DFT results

When vacancy-assisted ruthenium migration in RhSi [Pnma] (substitutional on the Rh site, paired with a Rh vacancy, b < a < c setting) is calculated with r2SCAN (remark: this method missed its lab check), the E<sub>a</sub> for diffusion at constant c<sub>v</sub> is 2.79 eV. We ran r2SCAN on vacancy-assisted platinum migration in B<sub>2</sub>Ta [P6/mmm] (on the Ta sublattice, in a pair with one Ta vacancy) (remark: this method missed its lab check; the ideal crystal is unstable in this method) and found that its E<sub>a</sub> for diffusion at constant c<sub>v</sub> is 4.61 eV. When vacancy-assisted sodium migration in AlCV<sub>2</sub> [P6<sub>3</sub>/mmc] (on the Al sublattice, in a pair with one Al vacancy) is calculated with PBEsol on r2SCAN geometries (remark: the same calculation in r2SCAN missed its lab check), the E<sub>a</sub> for diffusion at constant c<sub>v</sub> is 0.86 eV. When vacancy-assisted gold migration in AlSc [Pm-3m] (on the Sc sublattice, in a pair with one Sc vacancy) is calculated with r2SCAN (remark: this method missed its lab check; the whole cell distorts, so it may depend on the cell's size; an upper bound), the E<sub>a</sub> for diffusion at constant c<sub>v</sub> is 1.12 eV. We ran r2SCAN on vacancy-assisted zirconium migration in Si<sub>2</sub>Ta [P6<sub>2</sub>22] (on the Ta sublattice, in a pair with one Ta vacancy) (remark: this method missed its lab check; an upper bound) and found that its E<sub>a</sub> for diffusion at constant c<sub>v</sub> is 5.67 eV. When vacancy-assisted tin migration in HfN [Fm-3m] (on the N sublattice, in a pair with one N vacancy) is calculated with RPBE on r2SCAN geometries (remark: the same calculation in r2SCAN missed its lab check), the E<sub>a</sub> for diffusion at constant c<sub>v</sub> is 2.48 eV. When vacancy-assisted bismuth migration in CMo [P-6m2] (on the C sublattice, in a pair with one C vacancy) is calculated with PBEsol on r2SCAN geometries (remark: the same calculation in r2SCAN missed its lab check), the E<sub>a</sub> for diffusion at constant c<sub>v</sub> is 3.26 eV. We ran optB86b-vdW on r2SCAN geometries on Nb migration by the vacancy mechanism in RuTi [Pm-3m] (on Ru's site, paired with a vacancy of Ru) (remark: the same calculation in r2SCAN missed its lab check; a structure wasn't relaxed in its final electronic state; an upper bound) and found that its E<sub>a</sub> for diffusion at constant c<sub>v</sub> is 4.09 eV. When vacancy-assisted rhodium migration in CNb [Fm-3m] (on the C sublattice, in a pair with one C vacancy) is calculated with optB86b-vdW on r2SCAN geometries (remark: the same calculation in r2SCAN missed its lab check), the E<sub>a</sub> for diffusion at constant c<sub>v</sub> is 2.73 eV. When vacancy-assisted bismuth migration in NV [P-6m2] (on the N sublattice, in a pair with one N vacancy) is calculated with PBEsol on r2SCAN geometries (remark: the same calculation in r2SCAN missed its lab check; a structure wasn't relaxed in its final electronic state; an upper bound), the E<sub>a</sub> for diffusion at constant c<sub>v</sub> is 3.41 eV. We ran PBEsol on r2SCAN geometries on vacancy-assisted iron migration in CTa<sub>2</sub> [P-3m1] (on the Ta sublattice, in a pair with one Ta vacancy) (remark: the same calculation in r2SCAN missed its lab check) and found that its E<sub>a</sub> for diffusion at constant c<sub>v</sub> is 2.30 eV. We ran r2SCAN on Be migration by the vacancy mechanism in NbSi2 [P6222] (on Si's site, paired with a vacancy of Si) (remark: this method missed its lab check) and found that its E<sub>a</sub> for diffusion at constant c<sub>v</sub> is 0.95 eV. We ran PBEsol on r2SCAN geometries on vacancy-assisted cadmium migration in NNb<sub>2</sub> [P-31m] (on the Nb sublattice, in a pair with one Nb vacancy) (remark: the same calculation in r2SCAN missed its lab check) and found that its E<sub>a</sub> for diffusion at constant c<sub>v</sub> is 3.07 eV. When vacancy-assisted nickel migration in SiTi [Pnma] (substituting for Ti, with an Ti vacancy partner, cell setting b < c < a) is calculated with optB86b-vdW on r2SCAN geometries (remark: the same calculation in r2SCAN missed its lab check), the E<sub>a</sub> for diffusion at constant c<sub>v</sub> is 2.78 eV. We ran PBEsol on r2SCAN geometries on vacancy-assisted cobalt migration in MoSi<sub>2</sub> [I4/mmm] (on the Mo sublattice, in a pair with one Mo vacancy) (remark: the same calculation in r2SCAN missed its lab check; may not be converged with the cell's size; an upper bound; a lower path may be missing) and found that its E<sub>a</sub> for diffusion at constant c<sub>v</sub> is 5.80 eV. We ran optB86b-vdW on r2SCAN geometries on vacancy-assisted rhenium migration in AlRu [Pm-3m] (on the Al sublattice, in a pair with one Al vacancy) (remark: the same calculation in r2SCAN missed its lab check; the vacancy wasn't relaxed in its final electronic state) and found that its E<sub>a</sub> for diffusion at constant c<sub>v</sub> is 4.34 eV.